Calculated properties

compound, space group, system, theory, remark, result
ZnAlAsS, R3m, "+3% biaxial strain in (10-10), no Poisson relaxation", r2SCAN meta-GGA, -, mean NN distance 2.397 Å; min. Al–1NN distance 2.352 Å; maximum first-shell bond length around aluminum 2.461 Å
MoVP, P-62m, at the lattice parameters of NbVP, DFT (PBEsol), -, mean NN distance 2.462 Å; mean distance d_avg of the 11 nearest atoms from the Mo site 2.716 Å
CdSnO2, I-42d, at the lattice parameters of CdZnO2, r2SCAN meta-GGA, -, mean NN distance 2.072 Å; mean distance d_avg of the 4 nearest atoms from the Sn site 2.065 Å
Cs2PbZnF6, Fm-3m, at the lattice parameters of Rb2PbZnF6, r2SCAN meta-GGA, -, mean NN distance 2.286 Å; mean distance d_avg of the 12 nearest atoms from the Cs site 3.140 Å
Cu2AlBSe4, I-4, "uniaxially strained by +3% along [001], zero transverse strain", HSE06 hybrid DFT, -, mean NN distance 2.228 Å; min. Al–1NN distance 2.424 Å; maximum first-shell bond length around aluminum 2.424 Å
NaSnGaF6, P3, on the lattice of InSnGaF6, rVV10, -, mean NN distance 2.036 Å; mean distance d_avg of the 6 nearest atoms from the Na site 2.595 Å
MgNiSb, F-43m, at the lattice parameters of InNiSb, r2SCAN meta-GGA, -, mean NN distance 2.692 Å; mean distance d_avg of the 4 nearest atoms from the Mg site 2.692 Å
CaFe2I6, C2/m, at the lattice parameters of PbFe2I6, r2SCAN+rVV10, -, mean NN distance 2.865 Å; mean distance d_avg of the 6 nearest atoms from the Ca site 3.110 Å
Li2LaBiTe4, P2/m, at the lattice parameters of Li2YBiTe4, r2SCAN meta-GGA, -, mean NN distance 3.039 Å; mean distance d_avg of the 6 nearest atoms from the La site 3.192 Å
Cs2LiAuF6, I4/mmm, +2.25% shear strain between [110] and [001], r2SCAN meta-GGA, -, mean NN distance 2.130 Å; min. Au–1NN distance 1.940 Å; maximum first-shell bond length around gold 1.940 Å
MgIn2S4, P-42m, at the lattice parameters of MgIn2Se4, HSE06 hybrid DFT, -, mean NN distance 2.526 Å; mean distance d_avg of the 3 nearest atoms from the S site 2.529 Å
TiWSi, P4/nmm, on the lattice of TiVSi, r2SCAN meta-GGA, -, mean NN distance 2.507 Å; mean distance d_avg of the 8 nearest atoms from the W site 2.558 Å
HfTi2B6, P6/mmm, on the lattice of HfZr2B6, r2SCAN meta-GGA, -, mean NN distance 2.037 Å; mean distance d_avg of the 12 nearest atoms from the Ti site 2.531 Å
NbMn4Cd, F-43m, at the lattice parameters of NbMn4In, r2SCAN meta-GGA, -, mean NN distance 2.742 Å; mean distance d_avg of the 16 nearest atoms from the Cd site 3.109 Å
AgTaCl6, R-3, "+1.5% biaxial strain in (0001), no Poisson relaxation", HSE06 hybrid DFT, -, mean NN distance 2.413 Å; min. Cl–1NN distance 2.356 Å; maximum first-shell bond length around chlorine 2.356 Å
MoGe, Pm-3m, at the lattice parameters of MoSi, r2SCAN meta-GGA, -, mean NN distance 2.624 Å; mean distance d_avg of the 8 nearest atoms from the Ge site 2.624 Å
Cs2Au6Se3S, Cm, at the lattice parameters of Fr2Au6Se3S, DFT (PBEsol), -, mean NN distance 2.609 Å; mean distance d_avg of the 18 nearest atoms from the Cs site 3.995 Å
ScTa3Zr2, P-62m, at the lattice parameters of ScHf3Zr2, r2SCAN meta-GGA, -, mean NN distance 3.134 Å; mean distance d_avg of the 12 nearest atoms from the Ta site 3.192 Å
Cs2AgBr, R3m, at the lattice parameters of Cs2AgCl, HSE06 hybrid DFT, -, mean NN distance 3.650 Å; mean distance d_avg of the 6 nearest atoms from the Br site 3.608 Å
Al2AsSb, P-4m2, "uniaxially strained by -1.5% along [110], zero transverse strain", r2SCAN meta-GGA, -, mean NN distance 2.524 Å; min. As–1NN distance 2.490 Å; maximum first-shell bond length around arsenic 2.490 Å
MoAs, P-6m2, on the lattice of MoP, r2SCAN meta-GGA, -, mean NN distance 2.454 Å; mean distance d_avg of the 6 nearest atoms from the As site 2.454 Å
BaScF5, P4/mmm, on the lattice of BaYF5, r2SCAN meta-GGA, -, mean NN distance 2.391 Å; mean distance d_avg of the 8 nearest atoms from the Sc site 2.256 Å
NaBeAs, P-6m2, at the lattice parameters of NaBeP, HSE06 hybrid DFT, -, mean NN distance 2.436 Å; mean distance d_avg of the 3 nearest atoms from the As site 2.112 Å
SrO, P42/mnm, at the lattice parameters of BaO, HSE06 hybrid DFT, -, mean NN distance 2.527 Å; mean distance d_avg of the 4 nearest atoms from the Sr site 2.561 Å
Zr2Ag3, P4/nmm, "+2% biaxial strain in (100), no Poisson relaxation", r2SCAN meta-GGA, -, mean NN distance 2.933 Å; min. Ag–1NN distance 2.886 Å; maximum first-shell bond length around silver 3.585 Å
wurtzite CdS, -, "[0001], [1-100] shear strain component = +2.25%", r2SCAN meta-GGA, -, mean NN distance 2.546 Å; min. Cd–1NN distance 2.546 Å; maximum first-shell bond length around cadmium 2.553 Å
SnTaNbO6, Cm, "+1% biaxial strain in the (001) plane, other dimensions held", HSE06 hybrid DFT, -, mean NN distance 1.901 Å
WZrS2Se2, P3m1, "+1.6% biaxial strain in the (0001) plane, other dimensions held", r2SCAN+rVV10, -, mean NN distance 2.548 Å; min. Se–1NN distance 2.582 Å; maximum first-shell bond length around selenium 2.673 Å
SrBiAsO6, P312, "+2.4% biaxial strain in the (0001) plane, other dimensions held", HSE06 hybrid DFT, -, mean NN distance 1.973 Å; min. Sr–1NN distance 2.608 Å; maximum first-shell bond length around strontium 2.608 Å
AuBr, I41/amd, -, r2SCAN meta-GGA, doubtful, mean NN distance 2.424 Å; mean distance d_avg of the 2 nearest atoms from the Br site 2.424 Å
Hf2Au3, P4/nmm, at the lattice parameters of Ti2Au3, r2SCAN meta-GGA, -, mean NN distance 2.779 Å; mean distance d_avg of the 10 nearest atoms from the Hf site 2.858 Å
Y2CN2O2, P-3m1, at the lattice parameters of Lu2CN2O2, r2SCAN meta-GGA, -, mean NN distance 1.767 Å; mean distance d_avg of the 7 nearest atoms from the Y site 2.330 Å